Calculated properties

RPBE//r²SCAN+rVV10 gives the reaction O-NbF4* + H2O → O-NbF3(OH)* + HF (co-reactant's ligand exchange; following O-H* + NbF5 → O-NbF4* + HF; the grafted Nb is bonded to one O and one OH of the surface) on α-cristobalite SiO₂(101) slab with 4.9 single Si–OH groups per square nanometer of surface (1.63 nm² supercell) (remark: not checked against measurements) a reactant adsorption energy (negative if bound) of -0.45 eV, an overall reaction energy ΔE (isolated reactants → isolated products) of 0.50 eV, a ΔE_rxn (separated reactants → separated products, best site found) of 0.36 eV, an energy of reaction with all products still adsorbed, relative to the isolated reactants of 0.26 eV and an energy of desorption of the volatile reaction product of 0.24 eV. rev-vdW-DF2//r²SCAN+rVV10 gives the etch step HBr(g) → Br (on 1 In) + H (on 1 As) (HBr splitting its H-Br bond, starting over In and As) on clean In₀.₅Ga₀.₅As(110) surface (1.46 nm² surface cell) (remark: not checked against measurements; the alloy is an ordered stand-in) a reactant adsorption energy (negative if bound) of -0.37 eV, a relative energy of the product (separated reactants = 0) of -1.22 eV and a reaction energy of the same dissociation, from separated reactants to the lowest product found (bonding may differ from the equation) of -1.32 eV. r²SCAN+rVV10 gives the ligand transfer F* + Zn(C2H5)2 → C2H5* + ZnF(C2H5), which hands C2H5 to a top Zr atom (originally bonded to 6 F) on β-ZrF₄ (1̄11) surface (1.80 nm² surface cell) (remark: not checked against measurements) an adsorption energy before reaction (negative if bound) of -0.64 eV, an energy of the adsorbed products relative to the separated reactants, before desorption of -0.42 eV and a ΔE (separated reactants → separated products, most stable surface structure found) of 1.04 eV. RPBE//r²SCAN+rVV10 predicts that the ligand transfer O* + PCl3 → O-PCl2* + Cl*, which hands Cl to a top Y atom (originally bonded to 5 O) on Y₂O₃ (bixbyite), (111) surface, no adsorbates (1.94 nm² surface cell) (remark: not checked against measurements) has an adsorption energy before reaction (negative if bound) of 0.09 eV. rev-vdW-DF2//r²SCAN+rVV10 gives the reaction N-H* + WF6 → N-WF5* + HF (first ligand exchange) on TiN(111), with a full layer of NH in the places of the next N (0.93 nm² cell) (remark: not checked against measurements) an adsorption energy before reaction (negative if bound) of -0.98 eV, a reaction energy ΔE, separated reactants → separated products of 1.00 eV and a reaction energy ΔE, separated reactants → separated products, at the most favorable site found of -0.60 eV. ωB97M-V//r²SCAN+rVV10 predicts that the reaction PH3(g) → PH2* + H* (dissociative adsorption; PH2 goes to the Ga atom and H to the As atom) at two bonded surface atoms (bare Ga and bare As) on bare (110) face of GaAs with +3.0% strain parallel to the surface (1.44 nm² surface cell) (remark: not checked against measurements) has an adsorption energy before reaction (negative if bound) of -0.78 eV and a product energy referenced to the separated reactants of -0.64 eV. ωB97M-V//r²SCAN+rVV10 gives the reaction BH3(g) + Cl* → BH2* + HCl(g) (exchange with a surface group; the two bonds swap partners) at a surface Ge atom on Cl-covered Ge(001)-2×1 (2.56 nm² cell) (remark: not checked against measurements) an adsorption energy before reaction (negative if bound) of -0.47 eV and a reaction energy ΔE, separated reactants → separated products of 0.37 eV. ωB97M-V//r²SCAN+rVV10 predicts that the reaction O-H* + Zr(NMe2)4 → O-Zr(NMe2)3* + HNMe2 (first ligand exchange) on hydroxylated hexagonal La₂O₃(0001) with a surface OH concentration of 10.0 × 10¹⁴ cm⁻² (1.20 nm² surface cell) (remark: not checked against measurements) has an adsorption energy before reaction (negative if bound) of -2.07 eV, a reaction energy ΔE, separated reactants → separated products of -2.38 eV, a reaction energy ΔE, separated reactants → separated products, at the most favorable site found of -2.52 eV and an E(adsorbed products) − E(separated reactants), before desorption of -2.17 eV. RPBE//r²SCAN+rVV10 gives the etch step (*N)2SiF2 + HF(g) → (*N)SiF3 + *NH (HF breaking the Si-N back bond; once the site has reacted with 1 HF) on amorphous Si₃N₄ slab bearing 4.3 NH₂ and 4.3 NH per square nanometer of surface (Si site with initial bond lengths Si-F 1.59, 1.60 Å and Si-N 1.72, 1.73 Å, breaking the 1.72 Å bond, 1.16 nm² cell) (remark: not checked against measurements; one patch of a glass that a learned potential made; one site of one small amorphous model; the surface is metastable, as it has a lower form) a reactant adsorption energy (negative if bound) of -0.40 eV and a reaction energy E_rxn of product formation at the best site located, referenced to infinitely separated reactants of -1.25 eV. rev-vdW-DF2//r²SCAN+rVV10 gives the etch step *GaCl + HF(g) → *GaCl-F + H (on 1 N) (HF splitting its H-F bond) on GaN(0001) with Cl at three quarters of a monolayer relative to the top Ga layer (initial first coordination shell of one Ga: N at 1.94, 1.95, 1.97 Å and Cl at 2.17 Å, in-plane cell area 1.05 nm²) (remark: not checked against measurements; the polar slab has an unscreened field) an adsorption energy before reaction (negative if bound) of -0.28 eV and an energy of reaction, separated reactants to product of 0.68 eV. RPBE//r²SCAN+rVV10 gives the etch step CH3F(g) → CH3 (on 2 Cu) + F (on 2 Cu) (CH3F breaking its C-F bond) on uncovered Cu(110) surface (1.08 nm² surface cell) (remark: not checked against measurements) an adsorption energy before reaction (negative if bound) of 0.17 eV, an energy of reaction, separated reactants to product of -0.30 eV and a ΔE_rxn for the same dissociation from isolated reactants to the lowest-energy product located (not necessarily the bonding shown in the equation) of -0.52 eV. HSE06-D3(BJ)//r²SCAN+rVV10 gives the etch step Cl2(g) → Cl (held as an anion, near the surface but with no covalent bond to it) + Cl (on the site's neighbour Si and the site's own Si), with the surface's Si-Si (the named bond) parted (the first reaction of Cl2 near the Si-Si back bond of (*Ge)(*Si)SiCl2; once the site has reacted with 1 Cl2; Ge in place of one of the site's Si neighbours) on Si(100)-(2×1), with one Cl on each dimer atom (1.18 nm² cell) (remark: not checked against measurements; includes the strain of a crowded layer) a reactant adsorption energy (negative if bound) of -0.21 eV and a relative energy of the product (separated reactants = 0) of 0.48 eV. RPBE//r²SCAN+rVV10 predicts that the etch step *InBr + Br2(g) → *InBr-Br + Br (on 1 As), where Br is shared with In (Br2 splitting its Br-Br bond; once the site has reacted with 1 Br2) on bare InAs(110) (1.57 nm² cell) (remark: not checked against measurements) has an adsorption energy before reaction (negative if bound) of -0.21 eV. rev-vdW-DF2//r²SCAN+rVV10 predicts that the reaction N2H4(g) → N2H3* + H* (dissociative adsorption; N2H3 goes to the In rest atom and H to the In adatom) at an adatom and the nearest rest atom (bare In and bare In) on clean InN(0001)-2×2 with In adatoms (1.30 nm² cell) (remark: not checked against measurements; a structure isn't fully relaxed; its electronic state is in doubt; the surface has already gained unpaired spins) has an adsorption energy before reaction (negative if bound) of -1.51 eV. HSE06-D3(BJ)//r²SCAN+rVV10 gives the reaction SiH(NMe2)3 → SiH(NMe2)2* + NMe2* (dissociative adsorption) on uncovered monoclinic HfO₂(1̄11) (1.31 nm² surface cell) (remark: not checked against measurements) an adsorption energy before reaction (negative if bound) of -2.17 eV, a product energy referenced to the separated reactants of -2.29 eV and an E_rxn at the most stable site found (product vs. separated reactants) of -2.89 eV. r²SCAN+rVV10 predicts that the ligand transfer O* + POCl3 → O-POCl2* + Cl*, which hands Cl to a top Mg atom (originally bonded to 5 O) on clean MgO(100) (1.41 nm² surface cell) (remark: not checked against measurements; a surface atom is also pulled from its site) has an adsorption energy before reaction (negative if bound) of -1.31 eV. HSE06-D3(BJ)//r²SCAN+rVV10 gives the etch step *TiBr3 + HBr(g) → *TiBr3-Br + H (on 1 O), where Br is shared with Ti (HBr splitting its H-Br bond; once the site has reacted with 3 HBr) on anatase TiO₂(001) without adsorbates (1.28 nm² surface cell) (remark: not checked against measurements; the surface is metastable, as it has a lower form) an adsorption energy before reaction (negative if bound) of -0.66 eV. RPBE//r²SCAN+rVV10 gives the reaction SiH4(g) + Cl* → SiH3* + HCl(g) (exchange with a surface group; the two bonds swap partners) at a surface Sn atom next to Ge on Cl-covered Ge(001)-2×1 (2.56 nm² cell) (remark: not checked against measurements) an adsorption energy before reaction (negative if bound) of 0.33 eV, a reaction energy ΔE, separated reactants → separated products of 0.28 eV, an E(adsorbed products) − E(separated reactants), before desorption of 0.89 eV and a desorption energy of the volatile product of -0.61 eV. rev-vdW-DF2//r²SCAN+rVV10 predicts that the etch step (*Ge)(*GeH)(*Si)Si(OH) + H2O(g) → (*Ge)(*Si)Si(OH)2 + *GeH2 (H2O breaking the Si-Ge dimer bond) on (100) surface of Si₀.₅Ge₀.₅ in the 2×1 reconstruction with one H at each end of every dimer (scission of the 2.46 Å bond at the Si center initially coordinated by one O (1.66 Å), one Si (2.36 Å) and two Ge (2.40, 2.46 Å), 1.22 nm² cell) (remark: not checked against measurements; one random arrangement of the alloy) has a reactant adsorption energy (negative if bound) of -0.48 eV. rev-vdW-DF2//r²SCAN+rVV10 predicts that the ligand transfer F* + AlCl2(CH3) → Cl* + AlFCl(CH3), which hands Cl to a top Al atom (originally bonded to 3 O and 3 F) on fluorinated α-Al2O3(0001), with 15.3 F per nm² (1.37 nm² cell) (remark: not checked against measurements) has an adsorption energy before reaction (negative if bound) of -0.33 eV and a ΔE (separated reactants → separated products, most stable surface structure found) of 0.84 eV. ωB97M-V//r²SCAN+rVV10 with a CCSD(T) cluster correction predicts that the reaction H(g) + SiH2Cl* → SiH2* + HCl(g) (abstraction by a radical) at a surface C atom on diamond(001)-2×1, otherwise covered with H (co-adsorbed H on an adjacent C, slab supercell with 1.01 nm² surface area per side) (remark: not checked against measurements) has an adsorption energy before reaction (negative if bound) of 0.01 eV, a reaction energy ΔE, separated reactants → separated products of 0.33 eV, an E(adsorbed products) − E(separated reactants), before desorption of 0.16 eV and a desorption energy of the volatile product of 0.17 eV. ωB97M-V//r²SCAN+rVV10 predicts that the ligand transfer F* + NbCl5 → Cl* + NbFCl4, which hands Cl to a top Al atom (originally bonded to 5 F) on 5-coordinate surface site on α-AlF₃(011̄2) (1.92 nm² surface cell) (remark: not checked against measurements) has an adsorption energy before reaction (negative if bound) of -1.75 eV. ωB97M-V//r²SCAN+rVV10 gives the reaction H(g) + NH2* → NH* + H2(g) (abstraction by a radical) at a surface Si atom on 4H-SiC(0001) with all other sites capped by H (co-adsorbed H on an adjacent Si, slab supercell with 0.98 nm² surface area per side) (remark: not checked against measurements) an adsorption energy before reaction (negative if bound) of 0.04 eV, an E(adsorbed products) − E(separated reactants), before desorption of 0.41 eV and a desorption energy of the volatile product of 0.05 eV. ωB97M-V//r²SCAN+rVV10 gives the reaction Si2H6(g) → SiH3* + SiH3* (dissociative adsorption; SiH3 goes to the Sb atom and SiH3 to the Ga atom) at two bonded surface atoms (bare Ga and bare Sb) on bare GaSb(110) surface (1.58 nm² surface cell) (remark: not checked against measurements) an adsorption energy before reaction (negative if bound) of -0.66 eV and a product energy referenced to the separated reactants of -0.99 eV.